[transition-state theory on optB88-vdW//r²SCAN+rVV10] a-SiO2 (4.1 OH/nm²), reaction O-H* + Mo(MeCp)(CO)2(NO) → O-Mo(CO)2(NO)* + MeCpH (Mo(MeCp)(CO)2(NO) = dicarbonyl(methylcyclopentadienyl)(nitrosyl)molybdenum) at a full inhibitor layer of bis(dimethylamino)dimethylsilane (bound by SiMe2(NMe2)2 + H* → SiC4H12N* + C2H7N; 2.1 per nm²), 1.45 nm² supercell, gas pressure 10 Pa (remark: not checked against measurements; from a constrained structure, not a true saddle; one patch of a glass that a learned potential made; the slab has a lower form; with estimated vibrations): log10 of the net rate per site in s⁻¹ at 150 °C, ignoring competing reactions = -11.5, log10 of the net rate per site in s⁻¹ at 250 °C, ignoring competing reactions = -9.5, log10 of the net rate per site in s⁻¹ at 350 °C, ignoring competing reactions = -8.2
[transition-state theory on r²SCAN+rVV10] clean W(110) surface, Hf(NO3)4 adsorbed on a full inhibitor layer of aniline (bound by aniline → C6H6N* + ½ H2; 2.7 per nm²), 1.48 nm² supercell, gas pressure 10 Pa (remark: not checked against measurements; the adsorbed precursor is ionized, so this holds only at about one per cell; with estimated vibrations): log10 of the equilibrium fractional coverage of the molecular (non-dissociated) precursor state at 250 °C, ignoring its reactions = -2.9
[transition-state theory on optB88-vdW//r²SCAN+rVV10] clean Ru(0001) surface, reaction RuO4 → RuO4* (between the inhibitors) at a full inhibitor layer of butanoic acid (bound by nPrCOOH → C4H7O2* + ½ H2; 6.3 per nm²), less one molecule per cell,, 1.57 nm² supercell, gas pressure 10 Pa (remark: not checked against measurements; from a constrained structure, not a true saddle; its electronic state is in doubt; the adsorbed precursor is ionized, so this holds only at about one per cell; the inhibitors move aside, over an unknown barrier; the top may be a constrained point on the way into the layer; with estimated vibrations): log10 of the net rate per site in s⁻¹ at 150 °C, ignoring competing reactions = 1.3, log10 of the net rate per site in s⁻¹ at 250 °C, ignoring competing reactions = 1.2, log10 of the net rate per site in s⁻¹ at 350 °C, ignoring competing reactions = 1.1
[r²SCAN+rVV10] a-HfO2 (6.7 OH/nm²), HfCl4 adsorbed on a full inhibitor layer of dichlorodimethylsilane (bound by SiMe2Cl2 + H* → SiC2H6Cl* + HCl; 3.3 per nm²), less one molecule per cell,, surface cell area 1.19 nm² (remark: not checked against measurements; one patch of a glass that a learned potential made): adsorption energy for molecular (undissociated) adsorption, negative if favourable = -1.22 eV
[transition-state theory on HSE06-D3(BJ)//r²SCAN+rVV10] H-terminated Si(110) (one H per top-layer Si atom), reaction Si-H* + Ru(dmbd)(CO)3 → Si-Ru(CO)3(dmbd·H)* (Ru(dmbd)(CO)3 = tricarbonyl(2,3-dimethylbutadiene)ruthenium), 1.25 nm² supercell, gas pressure 10 Pa (remark: r2SCAN+rVV10 missed its lab check on sticking probabilities; with estimated vibrations): log10 of the first-order rate constant for reaction of the adsorbed species, in s⁻¹, at 250 °C = 0.8
[transition-state theory on optB88-vdW//r²SCAN+rVV10] Mo(110), with half a layer of O in threefold hollows (2×1), reaction Ru(EtCp)2 → C14H17Ru* + H* (by C-H scission, on the surface's metal atoms; Ru(EtCp)2 = bis(ethylcyclopentadienyl)ruthenium) at a full inhibitor layer of butanethiol (bound by BuSH → C4H9S* + ½ H2; 5.0 per nm²), 1.82 nm² cell, gas at 10 Pa (remark: not checked against measurements; a structure isn't fully relaxed; from a constrained structure, not a true saddle; with estimated vibrations): log10 of the first-order rate constant for reaction of the adsorbed species, in s⁻¹, at 250 °C = -25.4
[transition-state theory on r²SCAN+rVV10] clean Cu(111) surface, reaction [C8H20NSi]* + HfCl4 → Cl* + [C8H20NSi]HfCl3* at a full inhibitor layer of butyl(dimethylamino)dimethylsilane (bound by SiMe2(nBu)(NMe2) → SiC8H20N* + ½ H2; 1.3 per nm²), 1.48 nm² supercell, gas pressure 10 Pa (remark: not checked against measurements; with estimated vibrations): log10 of the frequency factor for reaction of the adsorbed molecule in s⁻¹ at 250 °C = 12.7, log10 of the first-order rate constant for reaction of the adsorbed species, in s⁻¹, at 250 °C = 2.1
[transition-state theory on rev-vdW-DF2//r²SCAN+rVV10] bare tetragonal W2N(001), of the β-Mo2N type, reaction MoCl5 → MoCl4* + Cl*, 1.46 nm² cell, gas at 10 Pa (remark: this method missed its lab check on sticking probabilities; its electronic state is in doubt; no saddle was found; the product can fall back, so it assumes a further step that takes 1 s; the slab has a lower form): log10 of the net rate per site in s⁻¹ at 150 °C, ignoring competing reactions = -1.5, log10 of the net rate per site in s⁻¹ at 250 °C, ignoring competing reactions = -1.1, log10 of the net rate per site in s⁻¹ at 350 °C, ignoring competing reactions = -0.8, log10 of the net rate per site in s⁻¹ at 450 °C, ignoring competing reactions = -0.6
[rev-vdW-DF2//r²SCAN+rVV10] clean TiN(100) surface, reaction Mo(PhEt)2 → Mo(PhEt)* + PhEt* (Mo(PhEt)2 = bis(ethylbenzene)molybdenum) at a full inhibitor layer of butanal (bound by butanal → C4H7O* + ½ H2; 5.6 per nm²), less one molecule per cell,, surface cell area 1.78 nm² (remark: not checked against measurements; from a constrained structure, not a true saddle): E_TS relative to the separated reactants = 7.77 eV, ΔE_TS, inhibited minus uninhibited surface, each at its best site = 7.56 eV
[r²SCAN+rVV10] a-Al2O3 (7.2 OH/nm²), reaction MoCl5 → MoCl4* + Cl* at a full inhibitor layer of FC6H4NH2 (bound by FC6H4NH2 + OH* → C6H5NF* + H2O; 3.6 per nm²), less one molecule per cell,, surface cell area 1.11 nm² (remark: not checked against measurements; in the adsorbed product the ligand only bridges to the surface; one patch of a glass that a learned potential made; the slab has a lower form): ΔE_r for forming the adsorbed products from the non-interacting reactants = -1.74 eV
[transition-state theory on r²SCAN+rVV10] wurtzite CoO(0001) with 5.7 bridging OH per nm² (a model of native cobalt oxide), reaction Ru(tmm)(CO)3 → C7H5O3Ru* + H* (by C-H scission, and then H2O leaves to the gas; Ru(tmm)(CO)3 = tricarbonyl(trimethylenemethane)ruthenium) at a full inhibitor layer of aniline (bound by aniline + OH* → C6H6N* + H2O; 3.6 per nm²), less one molecule per cell,, 1.40 nm² supercell, gas pressure 10 Pa (remark: not checked against measurements; an unconfirmed saddle; other bonds change too; with estimated vibrations): log10 of the net rate per site in s⁻¹ at 150 °C, ignoring competing reactions = -9.4, log10 of the net rate per site in s⁻¹ at 250 °C, ignoring competing reactions = -7.1, log10 of the net rate per site in s⁻¹ at 350 °C, ignoring competing reactions = -5.5
[optB88-vdW//r²SCAN+rVV10] amorphous RuO2 film on Ru(0001) bearing 3.8 OH/nm² (model of the native oxide on Ru), reaction AlMe2(OiPr) → C5H12AlO* + H* (by C-H scission; AlMe2(OiPr) = isopropoxodimethylaluminium), surface cell area 1.57 nm² (remark: r2SCAN+rVV10 missed its lab check on barriers; a lower, reacted state exists; its electronic state is in doubt; one patch of a glass that a learned potential made; other bonds change too; the adsorbed molecule has a nearly broken bond; the reference surface relaxed to a lower form): activation barrier from the adsorbed state = 2.01 eV